First-principles data

chalcopyrite silver gallium diselenide, (101) surface plane by r2SCAN meta-GGA -> surface energy 0.4 J/m²
yttrium mercury sulfide (Y3HgS) in Pnma, No. 62, (001) surface plane by r2SCAN meta-GGA -> surface energy 1.1 J/m²
Ru2FeSn in Fm-3m, (331) surface by r2SCAN meta-GGA -> surface energy 2.2 J/m²
titanium nitride (Ti6N) in P-31m, No. 162, (10-10) surface plane by r2SCAN meta-GGA -> surface energy 2.0 J/m²